beta-thorium chloride by DFT-r2SCAN → density 4.48 g/cm^3, decomposition energy (negative if stable) 10 meV atom⁻¹, crystal binding energy relative to isolated atoms 4.74 eV atom⁻¹; vs measured: density = 4.59 g/cm³ (288 to 298 K), cohesive energy = 4.75 eV per atom (heats of formation)
LaAlO₃ (lanthanum aluminium oxide) [I4/mcm, #140] by DFT-r2SCAN → density 6.52 g/cm^3, decomposition energy (negative if stable) -70 meV atom⁻¹, crystal binding energy relative to isolated atoms 6.83 eV atom⁻¹; vs measured: LaAlO3 (pseudocubic perovskite, R-3c): density = 6.51 g/cm³ (single crystal, 298 K)